surface of amorphous HfO2, initially bare, with 7.5 HBr per nm² added, recoil ejection of Br from the surface, kick along the outward normal to the Br atom, which has no covalent bonds to the surface and lies 2.23 Å below the highest atom, 1.19 nm² cell at 0 K, one trajectory after a recoil of 5.44 eV by r²SCAN molecular dynamics (remark: a learned potential made the glass) => surface-normal KE of Br (t = 119.8 fs) 2.22 eV, surface-normal KE of Br (t = 142.3 fs) 2.00 eV, surface-normal KE of Br (t = 164.8 fs) 1.84 eV